Computed values

With r²SCAN, we obtain for SrCaBe4Si4 (space group P4/mmm) an E_f of -0.23 eV per atom. Calculations on Cs3Ge3SbCl12 (space group R3m) with r2SCAN+rVV10 yield a density ρ of 3.07 g/cc and a cohesive energy of 3.21 eV per atom. With r2SCAN, for the best-conducting or the mean polarisation, we obtain for CaGe3Sb3Te (space group P4/mmm, no. 123) (remark: above a zero of ε1 at 5.48 eV that is too damped to count) a lowest plasmon excitation energy (polarization-averaged or polarized along the best-conducting direction) of 16.14 eV. Calculations on Pt3BaP (space group P4/nmm, no. 129) with the learned potential PET-MAD, at its own relaxed structure and not DFT's yield a V0 (MLIP-relaxed structure) of 19.42 Å^3/atom, a MLFF-predicted E_form after MLFF relaxation of -0.866 eV per atom and a formation energy with respect to competing phases, with relaxations and energies from the same ML interatomic potential of 58 meV/atom. Calculations on SnInSBr (space group Pmn2_1, no. 31) with r2SCAN+rVV10 yield an E_f of -0.61 eV per atom. Calculations on NaCl-type scandium monocarbide with r²SCAN yield a mean atomic volume of 12.8 Å^3/atom. With r²SCAN, we obtain for MoNbCsO6 (space group Ima2, no. 46) a mean atomic volume of 16.0 Å^3/atom. Calculations on InAsTe2 (space group R-3m, no. 166) with HSE06+D3 yield a mean atomic volume of 26.8 Å^3/atom. With r²SCAN, we obtain for Ga2AcLaO6 (space group Imm2, no. 44) a mean atomic volume of 12.1 Å^3/atom. With r2SCAN, of the electrons alone, at long wavelengths, we obtain for Sn4ZrPb2F16 (space group C2/c, no. 15) a birefringence magnitude of 0.022 and a refractive index of 1.794. Calculations on Sr3GeNb2O10 (space group Cmcm, no. 63) with HSE06 yield a calculated Eg of 2.82 eV. Calculations on Bi2TlNa (space group P4/mmm, no. 123) with r2SCAN+rVV10 yield a mean atomic volume of 29.4 Å^3/atom.